Computed values

wolframite-type InVO4 in P2/c, gallium-for-vanadium substitution, 1 out of 4 by HSE -> lattice constant a 4.751 Å, cell length b 5.653 Å, lattice parameter c 4.991 Å, average distance from the impurity site to the 6 nearest atoms 1.967 Å, change in average atomic volume 2.391 %
zirconium molybdenum nitride (ZrMoN2) in P31m, (10-10) surface plane, film 15.1 angstroms in thickness by HISS (remark: doubtful: it includes the strain energy of another functional's geometry) -> surface energy σ 3.31 J m⁻²
zirconium selenide (ZrSe3) in P2_1/m, copper-for-zirconium substitution, 1 out of 8 by PET-OMat-S (machine-learned potential) (remark: doubtful: it includes the strain energy of another functional's geometry) -> substitutional energy 5.33 eV
Ti2SiGe in Pmmm, neutral Si-on-Ge antisite, 32-atom cell by r²SCAN -> average outward displacement of the defect's nearest neighbors -0.044 Å, largest host-atom relaxation distance 0.128 Å